Computed values

r2SCAN run on cubic zinc monosulfide, Ta_i defect (remark: the spin is unsure; a lower state may be missing) finished: local moment on the Ta atom (charge +4, in its PAW sphere) = 0.55 μB, local moment on the Ta atom (charge +3, in its PAW sphere) = 1.18 μB, local moment on the Ta atom (charge +2, in its PAW sphere) = 1.66 μB, local moment on the Ta atom (charge +1, in its PAW sphere) = 1.15 μB